| crystal | space group | theory | result |
|---|---|---|---|
| RuCuP | Pmn21 | DFT (r2SCAN) | ruthenium 4d density of states at the Fermi energy per eV per ruthenium atom 0.33; copper 3d density of states at the Fermi energy per eV per copper atom 0.063; phosphorus 3p density of states at the Fermi energy per eV per phosphorus atom 0.13 |
| PdPtF₆ | P2₁/c, no. 14 | DFT (r2SCAN) | energy separation between the spin-up and spin-down valence band maxima 0.18 eV; onset of opposite-spin states above the bottom of the conduction band 0.90 eV |
| Sc3ZnGa2 | P-3m1 | DFT (r2SCAN) | mean atomic volume 18.5 Å^3/atom |
| C₁₆H₁₄O₂ | P2₁2₁2, no. 18 | r2SCAN + spin-orbit coupling | r2SCAN band gap with spin-orbit coupling 3.17 eV |
| Cu₃MnSe₂S₂ | Cmm2, no. 35 | DFT (r2SCAN) | splitting between the top valence band and the next same-spin band 0.09 eV |
| CeNiGe | P63/mmc | DFT (r2SCAN) | 5d orbital population per Ce atom (occupied states) 2.4; normalized first moment of the occupied Ce 5d projected density of states about the VBM -2.50 eV; 4f orbital population per Ce atom (occupied states) 1.1; normalized first moment of the occupied Ce 4f projected density of states about the VBM -0.67 eV; 3d orbital population per Ni atom (occupied states) 8.8; normalized first moment of the occupied Ni 3d projected density of states about the VBM -1.86 eV |
| Ag₆AuZn₂ | C2/m, no. 12 | DFT (r2SCAN) | compression modulus 106 GPa |
| BaNpCl₆ | R-3, no. 148 | r2SCAN+rVV10 | net magnetization 0.38 Bohr magnetons per atom |
| Y₄Ru₃Pt | Pmmm, no. 47 | DFT (r2SCAN) | yttrium 4d density of states at the Fermi energy per eV per yttrium atom 0.34; ruthenium 4d density of states at the Fermi energy per eV per ruthenium atom 0.46; platinum 5d density of states at the Fermi energy per eV per platinum atom 0.12 |
| BaCuCr2O8 | P-1 | r2SCAN+U | E_above_hull 35 meV per atom; density ρ 4.49 g/cm^3 |
| LaGe | Cmcm, no. 63 | DFT (r2SCAN) | elastic stiffness constant C11 108 GPa; elastic stiffness constant C12 55.4 GPa; elastic stiffness constant C13 46.7 GPa; elastic stiffness constant C22 73.6 GPa; elastic stiffness constant C23 44.5 GPa; elastic stiffness constant C33 121 GPa |
| Ca₉CdO₁₀ | C2/m, no. 12 | DFT (r2SCAN) | EFG tensor eigenvalue V_zz for Cd 0.38 ×10²¹ V/m²; EFG asymmetry (Cd) 0.30 |
| InCrTe₃ | P2₁/m, no. 11 | r2SCAN+rVV10 | minimum Cr–Te interatomic distance 2.75 angstrom; minimum In–Te interatomic distance 2.79 angstrom |
| Mg₂AlSn | I4/mmm, no. 139 | DFT (r2SCAN) | 3p orbital population per Al atom (occupied states) 2.7; normalized first moment of the occupied Al 3p projected density of states about E_F -3.24 eV; 5s orbital population per Sn atom (occupied states) 1.6; normalized first moment of the occupied Sn 5s projected density of states about E_F -7.54 eV; 5p orbital population per Sn atom (occupied states) 3.4; normalized first moment of the occupied Sn 5p projected density of states about E_F -3.40 eV |
| CsRbPbF₆ | P312, no. 149 | r2SCAN shifted to the HSE06 gap | n_o(589 nm) 1.44; refractive index n_c at 589 nm 1.43 |
| KNaPrNbO₅ | P4/nmm, no. 129 | DFT (r2SCAN) | mean atoms-in-molecules (AIM) charge on K 0.86 e; mean atoms-in-molecules (AIM) charge on Na 0.87 e; mean atoms-in-molecules (AIM) charge on Pr 2.25 e; mean atoms-in-molecules (AIM) charge on Nb 2.70 e; mean atoms-in-molecules (AIM) charge on O -1.34 e |
| HgCdTe2 | Cm | r2SCAN+rVV10 | conduction-band effective mass at 28° from the normal to the (001) plane 0.041 m_0; electron effective mass along the b axis 0.041 m_0; m_e* at 28° from a 0.043 m_0 |
| Sr3Rh4Ge4 | I-43m | DFT (r2SCAN) | σ_abs/V for a small spherical nanoparticle in water at λ = 400–700 nm 21 μm²/μm³; σ_abs/V for a small spherical nanoparticle in water at λ = 700–1350 nm 7.9 μm²/μm³ |
| KLiCa₂Cl₆ | R3, no. 146 | r2SCAN+rVV10 | minimum Li–Cl interatomic distance 2.64 angstrom; minimum Ca–Cl interatomic distance 2.69 angstrom; minimum K–Cl interatomic distance 2.96 angstrom |
| FeNbO4 | Pnc2 | r2SCAN+U | mean atoms-in-molecules (AIM) charge on Fe 1.98 e; mean atoms-in-molecules (AIM) charge on Nb 2.88 e; mean atoms-in-molecules (AIM) charge on O -1.21 e |
| Hf5Mn4Pt | P4/mmm | DFT (r2SCAN) | Fermi-level density of states 0.77 per eV per atom |
| CaZn₄ | I4/mmm, no. 139 | DFT (r2SCAN) | interband imaginary permittivity ε″ at 0.5 eV 45; interband imaginary permittivity ε″ at 0.75 eV 42; interband imaginary permittivity ε″ at 1 eV 20; interband imaginary permittivity ε″ at 1.25 eV 17; interband imaginary permittivity ε″ at 1.5 eV 19; interband imaginary permittivity ε″ at 2 eV 11 |
| NaTl₂TiF₆ | I4/mmm, no. 139 | r2SCAN+U | in-plane electron effective mass m*_ab 0.66 m_0; electron effective mass along the c axis 0.29 m_0 |
| MgNiGa | Imma, no. 74 | DFT (r2SCAN) | elastic stiffness constant C11 201 GPa; elastic stiffness constant C12 40.3 GPa; elastic stiffness constant C13 78.6 GPa; elastic stiffness constant C22 228 GPa; elastic stiffness constant C23 65.9 GPa; elastic stiffness constant C33 202 GPa |